DFT results

We ran r²SCAN+rVV10 on magnesium and titanium co-doped AlN, hexagonal BN-like polymorph with planarity enforced, 16.7% and 16.7% of cation sites respectively (stress-free, one quasi-random Al32Mg8Ti8N48 cell) and found that its N effective coordination number is 4.6 and its mean bond distance of N to its bonded neighbours is 1.977 Å. When a solute Ta atom at the coincidence boundary between the (0001) faces of Ru and Ti (one solute atom per 1.01 nm², matched at 16:13 surface cells, rotated by 13.9°, Ti strained by 2.2% and 2.2%) is calculated with DFT-r2SCAN (remark: this method missed its lab check; an idealized interface, with no sites tried inside the Ti; the conductor would break within itself first), the free-surface minus interface segregation energy per solute atom (Rice-Wang, negative = embrittling), with the solute on the Ru fracture surface is -0.32 eV and the ΔW_sep (solute on the Ru fracture surface) is -0.05 J/m². We ran rev-vdW-DF2 on the reaction AlH3* + NiCl2* → AlH3Cl* + NiCl* on Al/Ni-terminated NiAl(110) (remark: this method missed its lab check; the saddle has no imaginary mode on a rigid slab; close to its periodic image, so may depend on the cell's size; the saddle is only one stage's, and another may be higher; DFT didn't follow the whole path) and found that its Ea relative to separately adsorbed reactants is 0.14 eV. We ran r²SCAN+rVV10 on a gain peak (mostly the bend of OH bonded to Si) in the infrared difference spectrum (after less before, reacting groups only, field normal to the surface, 20 cm-1 line width) of the step O-HfCl3* + NH3 → O-HfCl2(NH2)* + HCl (earlier: HfCl4 binds at O-H and loses Cl as HCl) on α-cristobalite SiO2(101) with 4.9 single silanols per nm² (1.6 nm² cell) (remark: not checked against measurements; the product may have lower forms) and found that its per-cell gain in infrared absorption intensity, given as that of one equally tall line is 13 km/mol. We ran r²SCAN+rVV10 on a freestanding (010)-oriented ZrO2 thin film 4 cation layers thick, cut from the ferroelectric orthorhombic Pca2_1 phase (polar axis c, with 2 H2O taken up on each face per 27 Å² cell) (remark: not checked against measurements; it may have no barrier to the lower form; only metastable) and found that its tensile (+) or compressive (−) surface stress along the cell's 5.08 Å axis is -0.97 N/m, its surface stress component perpendicular to the 5.08 Å axis (positive in tension) is -1.53 N/m and its magnitude of the surface shear stress along the 5.08 Å cell edge is 0.00 N/m. We ran DFT-PBEsol on LaNi4Si in Cmmm (r2SCAN structure, axes c < a < b) and found that its areal ballistic conductance for transport normal to the (001) plane is 0.629 ×10¹⁵ S/m², its areal ballistic conductance for transport normal to the (100) plane is 0.522 ×10¹⁵ S/m², its areal ballistic conductance for transport normal to the (010) plane is 0.703 ×10¹⁵ S/m², its areal ballistic conductance for transport normal to the (110) plane is 0.587 ×10¹⁵ S/m², its areal ballistic conductance for transport normal to the (101) plane is 0.587 ×10¹⁵ S/m² and its areal ballistic conductance for transport normal to the (011) plane is 0.668 ×10¹⁵ S/m². We ran DFT-PBEsol on tungsten incorporated on the nickel sublattice in dinickel silicide (Ni2Si) in Pnma (the 4c Ni site whose nearest neighbor is Si at 2.32 Å) (remark: not checked against measurements) and found that its relative formation energy of W (most stable site = 0) under extreme Ni-rich conditions, at which a native defect forms at no energy cost is 0.35 eV, its relative formation energy of W (most stable site = 0) under extreme Si-rich conditions, at which a native defect forms at no energy cost is 0.00 eV and its formation energy relative to the most stable W site, at the midpoint of the chemical potential range is 0.00 eV. When a lithium–silicon defect pair (Li_Zn–Si_Ga) in IGZO (InGaZnO4) in P2/m (Ga and Zn ordered in rows, charge +1, spin 1/2, about C1 symmetry, nucleus: Si with 4 O at 1.64 to 1.68 Å, part of the defect, 5.08 Å from the atom with the most spin) is calculated with r²SCAN on HSE06 geometries, the site spin magnetisation (Voronoi-cell integration) is 0.000 electrons.